{"formula": "ordered Rb0.5K0.5HCl2", "sg": "No. 97", "xc": "r²SCAN-L", "KHCl2–RbHCl2 mixing energy (I4/mcm endmembers as reference) [meV atom⁻¹]": 3.442}